Computed values

r²SCAN gives Nb2RuAu [I4/mmm] an ε′(633 nm) of -5.2 and an imaginary part of the relative permittivity at 633 nm of 36.

r²SCAN predicts that intermetallic Mg4InBi [P4/mmm, #123] has a C_abs/V of a small sphere in water (400–700 nm) of 6.6 μm²/μm³ and a C_abs/V of a small sphere in water (700–1350 nm) of 1.3 μm²/μm³.